First-principles data

formula	symmetry	functional	remark	result
Sr2H2BrI	P4mm, No. 99	r2SCAN+D3(BJ)	-	hole mass (harmonic mean over directions) 0.686 m_e
BeZnTe2	Pmc21, No. 26	PBEsol+D3(BJ)	-	hole mass (harmonic mean over directions) 0.317 m_e
Mg3MnSe2Te2	R3m	r2SCAN	not the ground state	hole mass (harmonic mean over directions) 0.395 m_e; largest spin moment on one atom 4.562 μB
calcium metatantalate	P4/mmm, No. 123	r2SCAN	doubtful	hole mass (harmonic mean over directions) 1.493 m_e